DFT results

r2SCAN meta-GGA predicts that V5Pt (Cmmm, No. 65) has a lattice constant a of 4.327 Å, a lattice constant b of 12.32 Å, a lattice constant c of 3.027 Å, a density of 9.254 g/cm³ and a mean distance to the nearest neighbour of 2.521 Å.
As measured, ZrO2 (P42/nmc) has a = 5.11 Å (tetragonal, face-centred fluorite-type cell) and a density of 6.1 g/cm³ (tetragonal, theoretical density). r2SCAN meta-GGA gives ZrO2 (P42/nmc) a lattice constant a of 3.603 Å, a lattice constant c of 5.225 Å, a density of 6.032 g/cm³, a mean distance to the nearest neighbour of 2.077 Å, a shortest distance from O to its first shell of neighbours of 2.077 Å and a longest distance from O to its first shell of neighbours of 2.077 Å.
r²SCAN+rVV10 predicts that MgMoSe4 (C2/c) (+3% biaxial strain in the (010) plane) has a lattice constant a of 7.645 Å, a lattice constant b of 15.01 Å, a lattice constant c of 6.415 Å, a density of 4.796 g/cm³, a mean distance to the nearest neighbour of 2.454 Å and a shortest distance from Mo to its first shell of neighbours of 2.301 Å.
r2SCAN meta-GGA gives Si5C2Ge3 (Cm, No. 8) a lattice constant a of 11.95 Å, a lattice constant b of 3.541 Å, a lattice constant c of 8.741 Å, a density of 3.951 g/cm³, a mean distance to the nearest neighbour of 2.051 Å and a β of the conventional cell of 119.6 °.
When CsAu (CsCl type, Pm-3m) is measured, the density is 7.065 g/cm³. HSE06 hybrid DFT gives CsAu (Fm-3m, No. 225) a lattice constant a of 7.463 Å, a density of 5.270 g/cm³ and a mean distance to the nearest neighbour of 3.732 Å.
r2SCAN meta-GGA gives Pb3MgSe2Te2 (R3m, No. 160) (-1% equibiaxial strain in (10-10)) a lattice constant a of 4.390 Å, a lattice constant c of 43.01 Å, a density of 7.425 g/cm³, a mean distance to the nearest neighbour of 3.019 Å, a shortest distance from Se to its first shell of neighbours of 2.823 Å and a longest distance from Se to its first shell of neighbours of 3.150 Å.
r2SCAN meta-GGA gives CuPtB2 (I-4m2, No. 119) (under 4.5 GPa) a lattice constant a of 3.758 Å, a lattice constant c of 6.991 Å, a density of 9.429 g/cm³, a mean distance to the nearest neighbour of 1.872 Å and a mean distance from the Cu site to its 4 nearest neighbours of 2.093 Å.
r2SCAN meta-GGA predicts that MgIn3 (Fmmm, No. 69) has a lattice constant a of 6.486 Å, a lattice constant b of 6.379 Å, a lattice constant c of 9.407 Å, a density of 6.293 g/cm³, a mean distance to the nearest neighbour of 3.189 Å and a mean distance from In to its 12 nearest neighbours of 3.253 Å.
r2SCAN meta-GGA gives SnGe (Imm2, No. 44) a lattice constant a of 4.329 Å, a lattice constant b of 14.21 Å, a lattice constant c of 7.492 Å, a density of 5.515 g/cm³, a mean distance to the nearest neighbour of 2.571 Å and a shortest distance from Ge to its first shell of neighbours of 2.489 Å.
HSE06 hybrid DFT gives CrSbF6 (R-3, No. 148) (remark: doubtful: two programs disagree under PBEsol) a lattice constant a of 5.656 Å.
HSE06 hybrid DFT predicts that Rb4Li2BiSb (Amm2, No. 38) (uniaxial strain ε = -3% along [001]) has a lattice constant a of 6.681 Å, a lattice constant b of 11.20 Å, a lattice constant c of 8.588 Å, a density of 3.548 g/cm³, a mean distance to the nearest neighbour of 3.217 Å and a shortest distance from Sb to its first shell of neighbours of 2.662 Å.
r2SCAN meta-GGA gives CaCuSi3 (I4mm, No. 107) a lattice constant a of 4.160 Å, a lattice constant c of 9.715 Å, a density of 3.712 g/cm³ and a mean distance to the nearest neighbour of 2.516 Å.
r2SCAN meta-GGA gives ZnCdO2 (P4/mmm, No. 123) (uniaxial strain ε = +3.6% along [001]) a lattice constant a of 3.165 Å, a lattice constant c of 4.677 Å, a density of 7.434 g/cm³, a mean distance to the nearest neighbour of 2.238 Å, a shortest distance from Zn to its first shell of neighbours of 2.238 Å and a longest distance from Zn to its first shell of neighbours of 2.339 Å.
r2SCAN meta-GGA predicts that Sn2Si2CGe3 (Amm2, No. 38) has a lattice constant a of 3.856 Å, a lattice constant b of 7.932 Å, a lattice constant c of 11.26 Å, a density of 5.046 g/cm³, a mean distance to the nearest neighbour of 2.282 Å and a shortest distance from Ge to its first shell of neighbours of 2.343 Å.
r2SCAN meta-GGA gives LaIr2Ga2 (I4/mmm, No. 139) a lattice constant a of 4.305 Å, a lattice constant c of 10.16 Å, a density of 11.69 g/cm³ and a mean distance to the nearest neighbour of 2.644 Å.
In experiments on NaSbS2 (β, NaCl type, high-temperature modification, Fm-3m), the density is 3.54 g/cm³ (directly measured, not X-ray density). HSE06 hybrid DFT gives NaSbS2 (R3m, No. 160) a lattice constant a of 3.914 Å, a lattice constant c of 20.88 Å, a density of 3.756 g/cm³ and a mean distance to the nearest neighbour of 2.792 Å.